Computed values

Compound & Symmetry & Case & Method & Remark & Magnetic moment per atom [μB/atom] \\
\hline
tetragonal MnMoNbV & #131 & same cell size and shape as VWMoMn & PBEsol & - & 0.00 \\
rhombohedral GaMn3Se8V & #160 & (0001) plane strained biaxially by -1% & r2SCAN & doubtful & 0.54 \\